Computed values

InTlLa2Li4 (space group R-3m), silicon substituting for thallium (Si_Tl), on 1 of 4 sublattice sites | PBEsol | density of states within about 0.4 eV of the Fermi level 0.343 states/eV per atom
MgCNi3 (space group R-3m), boron substituting for carbon (B_C), on 1 of 7 sublattice sites | r2SCAN (remark: doubtful) | density of states within about 0.4 eV of the Fermi level 0.646 states/eV per atom
Pd4Ba2P2SbAs (space group I4mm) | MS2 (remark: doubtful) | density of states within about 0.4 eV of the Fermi level 0.345 states/eV per atom
Pd2LaP2 (space group Fmmm) | PBE | density of states within about 0.4 eV of the Fermi level 0.308 states/eV per atom
NiFe (space group R-3m), neutral oxygen interstitial defect (O_i), cell size N_atoms = 32 | r2SCAN+rVV10 | density of states within about 0.4 eV of the Fermi level 0.794 states/eV per atom | spin polarisation near the Fermi level -65.88 % | largest spin moment on one atom 2.816 μB
MoW2TaS8 (space group Pmm2) | GFN1-xTB (tight binding) | density of states within about 0.4 eV of the Fermi level 0.281 states/eV per atom
Nb3Ta2N5 (space group Amm2) | PBEsol | density of states within about 0.4 eV of the Fermi level 0.100 states/eV per atom
Zn3CdTe4 (space group Pm-3m) | PBE | density of states within about 0.4 eV of the Fermi level 0.404 states/eV per atom
V2Ti3Si3 (space group P6_3/mcm), neutral titanium-on-vanadium antisite (Ti_V), cell size N_atoms = 32 | r2SCAN | density of states within about 0.4 eV of the Fermi level 0.610 states/eV per atom
TiN (space group Immm) | PBEsol | density of states within about 0.4 eV of the Fermi level 0.407 states/eV per atom | Drude plasma energy (mean over directions) 7.910 eV | resistivity times mean free path, ρλ (mean over directions) 5.923 10⁻¹⁶ Ω m² [experimental value: TiN (Fm-3m): plasma energy = 7 eV]
NiRu (space group R-3m), neutral nickel monovacancy (V_Ni), cell size N_atoms = 32 | PBE | density of states within about 0.4 eV of the Fermi level 1.387 states/eV per atom
AlCuNi (space group P3m1), cadmium substituting for copper (Cd_Cu), doped with 11.1% cadmium | PBE | density of states within about 0.4 eV of the Fermi level 0.594 states/eV per atom
NiPd2PtGe4 (space group Pm), arsenic substituting for germanium (As_Ge) (next to 2 Ni, 3 Pd and 1 Pt), doped with 25% arsenic | r2SCAN | density of states within about 0.4 eV of the Fermi level 0.352 states/eV per atom
rock-salt LaP, barium substituting for lanthanum (Ba_La), on 1 of 16 sublattice sites | AM05 (remark: doubtful) | density of states within about 0.4 eV of the Fermi level 0.244 states/eV per atom
Al8Mo3 (space group C2/m), neutral aluminum monovacancy (V_Al) (site 1 of 4), cell size N_atoms = 33 | r2SCAN | density of states within about 0.4 eV of the Fermi level 0.329 states/eV per atom
W2NbTaC4 (space group P3m1), antimony substituting for niobium (Sb_Nb), on 1 of 4 sublattice sites | AM05 | density of states within about 0.4 eV of the Fermi level 0.391 states/eV per atom
Ni4GeSi3 (space group Pm), Pb substituting for Ge, 1 in 4 | r2SCAN | density of states within about 0.4 eV of the Fermi level 0.263 states/eV per atom
Co7Sc4Ge6 (space group Im-3m), silicon substituting for germanium (Si_Ge), doped with 16.7% silicon | r2SCAN | density of states within about 0.4 eV of the Fermi level 0.547 states/eV per atom
Mo4ZrHf (space group F-43m), chromium substituting for molybdenum (Cr_Mo), doped with 6.25% chromium | PBEsol+SOC | density of states within about 0.4 eV of the Fermi level 0.646 states/eV per atom
rutile RuO2, neutral carbon interstitial defect (C_i), cell size N_atoms = 24 | PBE | density of states within about 0.4 eV of the Fermi level 0.501 states/eV per atom
TiHfN2 (space group P4/mmm), phosphorus substituting for nitrogen (P_N) (next to 2 Hf and 4 Ti), doped with 25% phosphorus | AM05 | density of states within about 0.4 eV of the Fermi level 0.481 states/eV per atom
alpha-Sn (space group Fd-3m) | r2SCAN | density of states within about 0.4 eV of the Fermi level 0.066 states/eV per atom
Hg3Li (space group P6_3/mmc), +1.2% biaxial strain in the (0001) plane | optB88-vdW | density of states within about 0.4 eV of the Fermi level 0.269 states/eV per atom
A15 Nb3Sn (space group Pm-3n), neutral Nb-on-Sn antisite, 32-atom cell | PBE (remark: doubtful: the average over energy may be far from the value at the Fermi level itself, and can even change the other way) | density of states within about 0.4 eV of the Fermi level 0.979 states/eV per atom
A15 SnZr3 (space group Pm-3n), neutral zirconium-on-tin antisite (Zr_Sn), cell size N_atoms = 32 | r2SCAN+rVV10 | density of states within about 0.4 eV of the Fermi level 1.100 states/eV per atom
NbSiAs (space group P4/nmm), copper substituting for silicon (Cu_Si), on 1 of 8 sublattice sites | r2SCAN | density of states within about 0.4 eV of the Fermi level 0.310 states/eV per atom
TiHfSi4 (space group P2_1/m), neutral hafnium monovacancy (V_Hf), cell size N_atoms = 24 | vdW-DF-cx | density of states within about 0.4 eV of the Fermi level 0.301 states/eV per atom
Nb3Ga2 (space group P4/mbm) | LDA | density of states within about 0.4 eV of the Fermi level 0.435 states/eV per atom
VB (space group Fm-3m) | LDA | density of states within about 0.4 eV of the Fermi level 0.281 states/eV per atom
face-centered cubic Pt, neutral nitrogen interstitial defect (N_i), cell size N_atoms = 27 | PBEsol (remark: doubtful) | density of states within about 0.4 eV of the Fermi level 1.335 states/eV per atom
PtTiS2Se2 (space group P-3m1) | GFN1-xTB (tight binding) (remark: doubtful: it relaxed to a cell whose proportions differ from the given one's by over 8%) | density of states within about 0.4 eV of the Fermi level 0.916 states/eV per atom
HfN (space group Fm-3m), Sn substituting for Hf, 1 in 16 | LDA | density of states within about 0.4 eV of the Fermi level 0.292 states/eV per atom